Computed values

We ran r²SCAN+rVV10 on La3CuSiSe7 in P63 (for T = 600 K) and found that its lattice contribution to the thermal conductivity along a within one grain of size 100 nm is 0.79 W/mK, its intragranular κ_lat along the b axis (grain size 100 nm) is 0.79 W/mK and its lattice thermal conductivity κ_L of an individual 100 nm crystallite along the c axis is 0.96 W/mK.
We ran r²SCAN+rVV10 on Zn3Te2Se in Cc (for T = 300 K) and found that its phonon thermal conductivity (κ_ph) is 11 W/mK, its isotopically pure κ_ph is 11 W/mK, its κ_L at 100 nm grain size is 4.8 W/mK, its lattice contribution to the thermal diffusivity is 7.1 mm²/s, its isochoric volumetric heat capacity is 1.52 MJ/(m³ K) and its anharmonic linewidth/frequency (heat-capacity-weighted, %) is 0.94.